Simulation summary

compound & space group & system & method & remark & result \\
\hline
Ru3CoAgAl5 & Cm & Ir substituting for Ru (next to 1 Ag, 7 Al, 2 Co and 4 Ru), 1 in 9 & HSE06 & - & electronic DOS in a window of about ±0.4 eV centered on the Fermi energy 0.218 states/eV per atom; spin polarization around the Fermi energy 3.30 %; total magnetic moment per cell 7.457 μ_B; maximum atom-resolved spin moment 2.477 μ_B \\
Li3LaAs2 & P-3m1 & - & r2SCAN+D3(BJ) & - & E_f -1.22 eV per atom \\
In3Y2La & P4/mmm & Hg-for-In substitution (HgIn) (14-fold site), 1 of 12 replaced & r²SCAN & - & electronic DOS in a window of about ±0.4 eV centered on the Fermi energy 0.582 states/eV per atom \\
AuSrBa2 & P4/mmm & neutral Au vacancy (VAu), vs. pure elements, 32 atoms/cell & r2SCAN+SOC & doubtful: it includes the strain energy of another functional's geometry & energy of formation 1.71 eV \\
AuK2Cs3As2 (11-20) surface & R-3m & 14.9 Å thick & HISS & - & conduction band minimum below the vacuum level 1.63 eV \\
Bi2Sb4O8BrCl & I4/mmm & - & DD-RSH-CAM & - & calculated bandgap 1.81 eV \\
bcc Fe & Im-3m & substitutional Ta dopant (TaFe), x_Ta = 12.5% & WC & - & electronic DOS in a window of about ±0.4 eV centered on the Fermi energy 0.755 states/eV per atom; spin polarization around the Fermi energy 12.79 %; total magnetic moment per cell 13.89 μ_B; maximum atom-resolved spin moment 2.381 μ_B \\
Ba2H3I (11-20) surface & P-3m1 & 11.1 Å thick & PBEsol & - & surface formation energy 0.42 J/m^2 \\
YSi & Cmcm & - & LDA & - & electronic DOS in a window of about ±0.4 eV centered on the Fermi energy 0.576 states/eV per atom \\
Pt2GeSi2 (100) surface & P2_1/m & 11.9 Å thick & HSE06 & - & work function Φ 4.68 eV \\
Ge3N4 & P31c & Zn-for-Ge substitution (ZnGe) (site 1 of 2), 1 of 12 replaced & HSE06 & - & calculated widest gap in the density of states around EF 1.930 eV; calculated E_LUMO − E_HOMO 1.176 eV; total magnetic moment per cell 2 μ_B; maximum atom-resolved spin moment 0.671 μ_B \\
Al2Co3B2 (100) surface & Cmmm & 7.3 Å thick & PBEsol & doubtful: the cell's symmetry or starting geometry may have kept it from a lower structure & work function Φ 4.85 eV \\